DFT results

According to r²SCAN, Ca8RhPt2 (No. 8) has a theoretical band gap with spin-orbit coupling of 0.00 eV.
At the r2SCAN+rVV10 level, LaY2Se3 (No. 164) shows a formation energy of -2.12 eV/atom.
At the r²SCAN level, Ti3VZn2 (No. 123) shows a log moment slope with log volume of 2.40 and a hydrostatic bulk modulus of 119 GPa.
According to r²SCAN, YPdPtIn (P-6m2) has an absorption of a small sphere in water (400 to 700 nm) of 25 μm²/μm³ and an absorption of a small sphere in water (700 to 1350 nm) of 5.6 μm²/μm³.
According to r²SCAN, Sc5As2P2 (No. 64) (remark: metallic, and in good metals electrons carry most of the heat) has a bulk over shear modulus of 1.75, a longitudinal sound speed of 6.17 km/s, a transverse sound speed of 3.52 km/s, a mean sound speed of 3.91 km/s, a Debye temperature of 437 K and a minimum lattice thermal conductivity of 1.0 W/(m K).
At the r²SCAN level, Sc6P2N (No. 14) shows an elastic constant (C46) of -2.6 GPa.
At the r2SCAN+U level, Sr(VO)2(PO4)2 (No. 43) shows an effective density of valence states at 300 K of 1.5e+20 per cm³, a distance to the next valence band of its spin of 0.00 eV and a distance to the valence top of the other spin of 1.39 eV.
At the r2SCAN+rVV10 level, Na2CuNbS4 (P-42m) shows an energy above hull of 76 meV/atom, a cohesive energy of 4.21 eV/atom and a density of 2.15 g/cm³.